Computed values

Cs2RbNbTe4 (space group I-42m) / r2SCAN+rVV10 / volume: 45 Å³ per atom
LiScPu2O8 (space group Cmmm, No. 65) / DFT-r2SCAN / mean electron effective mass: 2.80 electron masses
ScHfZrRh (space group P4mm, No. 99) / DFT-r2SCAN / net magnetic moment: 0.2 μB per atom
K2SrSnCl6 (space group R3) / r2SCAN+rVV10 / hole mass (in the ab plane): 3.0 m_e / hole mass (along c): 2.9 m_e
Sr8PdCu2 (space group C2/m, No. 12) / r2SCAN+rVV10 / volume: 43 Å³ per atom
CsGaGeSe3 (space group Cmcm, No. 63) / r2SCAN+rVV10 / formation energy: -0.8 eV per atom
SrAg2F8 (space group I-4, No. 82) / r2SCAN+SOC / valence spin splitting: 17 meV / valence spin splitting coefficient α: 0.06 eV Å / conduction spin splitting: 0.00 meV
fischesserite (Ag3AuSe2) / r2SCAN+SOC / valence spin splitting: 28 meV / conduction spin splitting: 0.00 meV / conduction spin splitting coefficient α: 0.08 eV Å
Tl2HoYSe4 (space group P2/m, No. 10) / r2SCAN+rVV10 / electron mass (along b): 0.69 m_e / electron mass (at 4° from a): 0.72 m_e / electron mass (at 4° from the normal to the ab plane): 2.1 m_e
Rb2TeSe2 (space group Imm2, No. 44) / r2SCAN+rVV10 / energy above hull: 20 meV/atom / cohesive energy: 2.89 eV/atom / density: 4.57 g/cm³ / formation energy with spin-orbit coupling: -0.970 eV/atom
MgPd3Al3 (space group R-3m) / DFT-r2SCAN / plasma frequency: 7.22 eV / rms Fermi velocity: 9.10 ×10⁵ m/s / resistivity times mean free path: 9.00 ×10⁻¹⁶ Ω m² / lowest plasma frequency: 7.22 eV / highest plasma frequency: 7.23 eV / resistivity times mean free path along best axis: 8.73 ×10⁻¹⁶ Ω m²
NbFe2Ir (space group P4/mmm, No. 123), 193Ir Mössbauer spectrum / DFT-r2SCAN / isomer shift against Ir metal (Ir): 1.41 mm/s